Calculated properties

* monoclinic vanadium(III) sulphate in #15, T/K = 300: r2SCAN+U four-phonon share of heat-carrying phonon scattering in per cent 17, percentage of κ_lat carried by phonon coherences 23
* orthorhombic Ba2(CO3)F2 in #60, T/K = 300: r2SCAN four-phonon share of heat-carrying phonon scattering in per cent 8, percentage of κ_lat carried by phonon coherences 20
* calcite calcium carbonate in #167, T/K = 300: r2SCAN four-phonon share of heat-carrying phonon scattering in per cent 17, percentage of κ_lat carried by phonon coherences 12
* trigonal BaHf(PO4)2 in #147, T/K = 300: r2SCAN four-phonon share of heat-carrying phonon scattering in per cent 20, percentage of κ_lat carried by phonon coherences 19
* rhombohedral SrNi2(AsO4)2 in #148, T/K = 300: r2SCAN+U four-phonon share of heat-carrying phonon scattering in per cent 21
* α-sodium trioxovanadate(V), T/K = 300: r2SCAN four-phonon share of heat-carrying phonon scattering in per cent 12, percentage of κ_lat carried by phonon coherences 23
* LiSr2Be(B2O5)(BO3) in P21/c, at 300 K: r2SCAN four-phonon share of heat-carrying phonon scattering in per cent 16, percentage of κ_lat carried by phonon coherences 42
* SrSO4 in P6422, at 300 K: r2SCAN four-phonon share of heat-carrying phonon scattering in per cent 9, percentage of κ_lat carried by phonon coherences 9